DFT results

## thermal ALD of Al3Ta on Al-terminated Al3Ta(110) from TaI5, then Al(CH3)3, doses: 10 Pa for 2 s then 100 Pa for 10 s, with 5 s purges
a mean-field microkinetic model on r2SCAN+rVV10//rev-vdW-DF2 (worse than guessing on published processes) results
remark: this model missed its lab check; growth from the precursor alone may be false; saturation is unsure, as dense layers rebuild the surface; no growth of Al3Ta, with solid TaC favoured; that may be false, as this functional puts deposition too far uphill; the amount may depend on the film's assumed reach; the co-reactant alone keeps depositing its own metal; not yet steady
net areal density of Al atoms added per cycle at 300 °C: 0.035 atoms/nm²
net areal density of Ta atoms added per cycle at 300 °C: 0.00 atoms/nm²

## thermal ALD of NiAl on Al/Ni-terminated NiAl(110) from Ni(iPr-dad)2, then Al(N(CH3)2)3, then H2, doses: 10 Pa for 2 s then 100 Pa for 10 s then 100 Pa for 10 s, with 5 s purges, iPr-dad: 1,4-diisopropyl-1,4-diazabutadiene
a mean-field microkinetic model on optB88-vdW//rev-vdW-DF2 (worse than guessing on published processes) results
remark: this model missed its lab check; the model has no sink for the precursor's carbon, so any that stays limits growth; no growth of NiAl, with solid AlN favoured; that may be false, as this functional puts deposition too far uphill; not yet steady
net areal density of Al atoms added per cycle at 100 °C: 0.0069 atoms/nm²
net areal density of Ni atoms added per cycle at 100 °C: 0.095 atoms/nm²
net areal density of Al atoms added per cycle at 200 °C: 0.0051 atoms/nm²
net areal density of Ni atoms added per cycle at 200 °C: 0.00 atoms/nm²

## thermal ALD of CuAl2 on Al-terminated θ-CuAl2(001) from [CuI]3, then AlCl3, then H2, doses: 10 Pa for 2 s then 100 Pa for 10 s then 100 Pa for 10 s, with 5 s purges
a mean-field microkinetic model on rev-vdW-DF2 (worse than guessing on published processes) results
remark: this model missed its lab check; growth from the precursor alone may be false; saturation is unsure, as dense layers rebuild the surface; no growth of CuAl2; that may be false, as this functional puts deposition too far uphill; growth may be false, as a reactant would probably just condense
net areal density of Al atoms added per cycle at 100 °C: 0.00 atoms/nm²
net areal density of Cu atoms added per cycle at 100 °C: 0.049 atoms/nm²

## thermal ALD growth of RuAl on the aluminum-terminated (100) surface of RuAl by alternating exposures to Ru3(CO)12 (first) and Al(CH3CH(CH2)CH3)3 (second), doses: 10 Pa for 2 s then 100 Pa for 10 s, with 5 s purges
a mean-field microkinetic model on r2SCAN+rVV10//rev-vdW-DF2 (worse than guessing on published processes) results
remark: this model missed its lab check; growth from the precursor alone may be false; the model has no sink for the precursor's carbon, so any that stays limits growth; no growth of RuAl, with solid C favoured; that may be false, as this functional puts deposition too far uphill; the co-reactant alone keeps depositing its own metal
net areal density of Al atoms added per cycle at 100 °C: 0.00 atoms/nm²
net areal density of Ru atoms added per cycle at 100 °C: 0.00 atoms/nm²
net areal density of Al atoms added per cycle at 200 °C: 0.00 atoms/nm²
net areal density of Ru atoms added per cycle at 200 °C: 0.00 atoms/nm²
net areal density of Al atoms added per cycle at 300 °C: 0.00 atoms/nm²
net areal density of Ru atoms added per cycle at 300 °C: 0.00 atoms/nm²

## thermal ALD of CoAl on Al/Co-terminated CoAl(110) from Co(Me-amd)2, then AlH3(N(CH3)3), doses: 10 Pa for 2 s then 100 Pa for 10 s, with 5 s purges, Me-amd: N,N'-dimethylacetamidinate
a mean-field microkinetic model on RPBE//rev-vdW-DF2 (worse than guessing on published processes) results
remark: this model missed its lab check; the model has no sink for the precursor's carbon, so any that stays limits growth; the cycles deposit an excess of the co-reactant's metal, with solid AlN favoured; the co-reactant alone keeps depositing its own metal
net areal density of Al atoms added per cycle at 100 °C: 73 atoms/nm²
net areal density of Co atoms added per cycle at 100 °C: 0.095 atoms/nm²

## thermal ALD of Al3Ti on Al-terminated Al3Ti(110) using TiBr4, Al(CH3)2Cl and H2 in sequence, doses: 10 Pa for 2 s then 100 Pa for 10 s then 100 Pa for 10 s, with 5 s purges
a mean-field microkinetic model on rev-vdW-DF2 (worse than guessing on published processes) results
remark: this model missed its lab check; saturation is unsure, as dense layers rebuild the surface; no growth of Al3Ti, with solid TiC favoured; that may be false, as this functional puts deposition too far uphill
net areal density of Al atoms added per cycle at 200 °C: -0.32 atoms/nm²
net areal density of Ti atoms added per cycle at 200 °C: -0.11 atoms/nm²

## thermal ALD of Al3Sc on Al/Sc-terminated Al3Sc(111) using ScCl3 and then AlH(CH3)2, doses: 10 Pa for 2 s then 100 Pa for 10 s, with 5 s purges
a mean-field microkinetic model on rev-vdW-DF2 (worse than guessing on published processes) results
remark: this model missed its lab check; saturation is unsure, as dense layers rebuild the surface; no growth of Al3Sc, with solid Al4C3 favoured; that may be false, as this functional puts deposition too far uphill; the co-reactant alone keeps depositing its own metal; growth may be false, as a reactant would probably just condense
net areal density of Al atoms added per cycle at 100 °C: 0.78 atoms/nm²
net areal density of Sc atoms added per cycle at 100 °C: 0.00 atoms/nm²

## thermal ALD of TiAl on Al-terminated γ-TiAl(110) from TiI4, then AlH3(N(CH3)3), doses: 10 Pa for 2 s then 100 Pa for 10 s, with 5 s purges
a mean-field microkinetic model on RPBE//rev-vdW-DF2 (worse than guessing on published processes) results
remark: this model missed its lab check; some by-products' volatility is assumed; no growth of TiAl; that may be false, as this functional puts deposition too far uphill; not yet steady
net areal density of Al atoms added per cycle at 200 °C: 0.23 atoms/nm²
net areal density of Ti atoms added per cycle at 200 °C: 0.078 atoms/nm²

## thermal ALD of RhAl on Al/Rh-terminated RhAl(110) from RhCp(CO)2, then Al(CH3)2Cl, then H2, doses: 10 Pa for 2 s then 100 Pa for 10 s then 100 Pa for 10 s, with 5 s purges
a mean-field microkinetic model on RPBE//rev-vdW-DF2 (worse than guessing on published processes) results
remark: this model missed its lab check; the model has no sink for the precursor's carbon, so any that stays limits growth; self-limited growth
net areal density of Al atoms added per cycle at 400 °C: 4.3 atoms/nm²
net areal density of Rh atoms added per cycle at 400 °C: 4.2 atoms/nm²

## thermal ALD of IrAl on Al/Ir-terminated IrAl(110) from Ir(Me-amd)(CO)2, then AlH(CH3)2, doses: 10 Pa for 2 s then 100 Pa for 10 s, with 5 s purges, Me-amd: N,N'-dimethylacetamidinate
a mean-field microkinetic model on r2SCAN+rVV10//rev-vdW-DF2 (worse than guessing on published processes) results
remark: this model missed its lab check; growth from the precursor alone may be false; the precursor already loosens a ligand as it lands; the model has no sink for the precursor's carbon, so any that stays limits growth; unlimited, CVD-like growth from an endless supply of gas, off the film's composition, with solid C favoured
net areal density of Al atoms added per cycle at 200 °C: 0.00 atoms/nm²
net areal density of Ir atoms added per cycle at 200 °C: 3.3 atoms/nm²
net areal density of Al atoms added per cycle at 300 °C: 0.020 atoms/nm²
net areal density of Ir atoms added per cycle at 300 °C: 280 atoms/nm²
net areal density of Al atoms added per cycle at 400 °C: 7.3 atoms/nm²
net areal density of Ir atoms added per cycle at 400 °C: 3300 atoms/nm²